Simulation summary

crystal & system & theory & result \\
\hline
gas-phase reaction BCl2(OSiH3) → BCl2 + OSiH3 & - & PBE0-D3(BJ) & B-O distance to the leaving ligand in the reactant 1.332 Å; total Wiberg-Mayer bond order to the leaving ligand 1.19; relaxed force constant of the bond that breaks 684 N/m; Bader charge on the leaving ligand in the reactant -0.78 e; electronic dissociation energy to unrelaxed fragments 622 kJ/mol \\
gas-phase reaction BCl2(dmae) → BCl2 + dmae & dmae: 2-dimethylaminoethoxo & PBE0-D3(BJ) & B-O distance to the leaving ligand in the reactant 1.409 Å; B-N distance to the leaving ligand in the reactant 1.662 Å; total Wiberg-Mayer bond order to the leaving ligand 1.59; Bader charge on the leaving ligand in the reactant -0.71 e; electronic dissociation energy to unrelaxed fragments 709 kJ/mol \\
gas-phase reaction BH2(OSiMe3) → BH2 + OSiMe3 & - & PBE0-D3(BJ) & B-O distance to the leaving ligand in the reactant 1.339 Å; total Wiberg-Mayer bond order to the leaving ligand 1.29; relaxed force constant of the bond that breaks 698 N/m; Bader charge on the leaving ligand in the reactant -0.77 e; electronic dissociation energy to unrelaxed fragments 644 kJ/mol \\